Calculated properties

VRu3 (P63/mmc) | r²SCAN | formation enthalpy: -0.1 eV atom⁻¹